r²SCAN predicts that an O atom (bonded to 1 In and 3 Zn; 2.56 Å from the defect) at an O vacancy (charge +2; the missing O was bonded to 3 In and 1 Zn; nearest metals In at 2.2 Å, Zn at 2.3 Å, In at 2.4 Å, In at 2.6 Å and Ga at 3.1 Å) in amorphous InGaZnO4 (remark: such values missed their lab check; a learned potential made the glass) has a quadrupole coupling C_Q of ¹⁷O of -2.21 MHz and a field-gradient asymmetry η of 0.67.